DFT results

GeTe3 (space group Pmm2, No. 25) was studied in r2SCAN+rVV10, where its enthalpy of formation equals 0.06 eV/atom.

Sr3Si4Se (space group Pnma) was studied in hybrid DFT (HSE06), where its calculated direct gap E_g^dir equals 1.88 eV and its bandgap calculated with spin–orbit coupling (SOC) equals 1.79 eV.

CsCuCd2Ga6Sn8Te8 (space group R-3m, No. 166) was studied in r2SCAN+rVV10, with faces that a learned potential relaxed and DFT didn't, where its 5 nm particle formation energy from slabs optimized with a machine learning potential rather than DFT equals -0.148 eV/atom.

Within DFT (r2SCAN), potassium niobium oxide (KNbO2) (space group P-6m2, No. 187) is found to have a modulus of rigidity of 96 GPa and a modulus of elasticity of 238 GPa.